When the etch step (*Si)3Si(CH3) + HCl(g) → (*Si)2SiCl(CH3) + *SiH (HCl breaking the Si-Si back bond) on Si(111), with one H on each top Si atom (1.15 nm² cell) is calculated with r2SCAN+rVV10, the final-state length of the newly formed Si–Cl bond is 2.10 Å and the final-state length of the newly formed Si–H bond is 1.49 Å.
When the gas-phase dissociative electron attachment e⁻ + PdCpH → PdCp⁻ (rearranged) + H is calculated with CCSD(T)//ωB97X-D3(BJ) (remark: not checked against measurements), the thermodynamic threshold energy at 0 K is 1.21 eV.
When crystalline BP (F-43m) containing 6.25 Be_B impurities per hundred B sites (2.7×10²¹ cm⁻³) (periodic neutral impurities, r2SCAN lattice of the undoped host, spin-orbit coupling neglected) is calculated with r2SCAN (remark: not checked against measurements; the Fermi level is uncertain), the E_VBM − E_F is 0.505 eV and the distance of the Fermi level below the bottom of the conduction band is 1.826 eV.
When titanium-doped 2H-MoSe2 (P63/mmc) at a doping level of 6.7×10²⁰ atoms/cm³ (4.17% Mo-site substitution) (bulk layered structure, periodically repeated neutral impurities, r2SCAN+rVV10 lattice of the pure host, spin-orbit coupling not included) is calculated with LAK on r2SCAN+rVV10 geometries (remark: not checked against measurements; one dopant per cell can't show mixed charge states), the number of free holes contributed by each dopant atom is 2.
We ran r2SCAN molecular dynamics on one impact of a neutral 25 eV Ar atom on α-SiO2(0001) (quartz) with 9.7 geminal Si–OH per nm² (along the surface normal, projectile path 1.53 Å from O at the top and 1.77 Å from H 0.1 Å down from the top, 0 K slab, depths from the highest atom of the host, negative above it) (remark: the total energy wasn't well conserved; one trajectory, not a mean) and found that its kinetic energy of the substrate at t = 289.4 fs is 7.33 eV and its kinetic energy of the substrate at t = 329.9 fs is 7.02 eV.
When the reaction AlH(EtCp)* → Al(EtCp)* + H* on Al-terminated Ni2Al3(10-11) is calculated with r2SCAN+rVV10//rev-vdW-DF2 (remark: the same calculation in rev-vdW-DF2 missed its lab check), the forward activation barrier from the adsorbed reactant is 0.16 eV.
We ran HSE06 + one-dimensional multiphonon theory on a defect pair of W substituting for Hf and an interstitial H atom in ordered Hf0.5Zr0.5O2 [Pc] (N↑ − N↓ equivalent to 1 μB at q = -2 and 0 μB at q = -3, higher-lying local minimum at q = -2) (remark: such values missed their lab check badly, and real capture can be far faster) and found that its direct NMP electron capture cross section, 300 K, charge state -2 is 5.6e-18 cm², its direct NMP electron capture cross section, 150 K, charge state -2 is 6e-19 cm², its direct NMP electron capture cross section, 450 K, charge state -2 is 1.4e-17 cm², its C_n (300 K, direct multiphonon capture, defect charge q = -2 before capture) is 4.8e-11 cm³/s and its E_a of the electron capture cross section around 300 K, defect initially in charge state -2 is 0.07 eV.
When Mo incorporated on the Si sublattice where Si-terminated CoSi2(111) meets β-Si3N4(0001) in a coincidence lattice (interfacial solute density of one atom per 0.49 nm², 4:1 surface cells in coincidence at 0°, Si3N4 side strained by -1.2% and -1.2%) is calculated with r2SCAN (remark: not checked against measurements; an idealized interface, with no sites tried inside the Si3N4; depends on the coverage, as the cell is narrow), the E_seg at the most stable segregation site, relative to a substitutional site in bulk CoSi2 (negative if bound) is -0.15 eV.